With PET-OMAD-S (machine-learned potential), we obtain for HfNbCN (P3m1) a C44 of 72.12 GPa.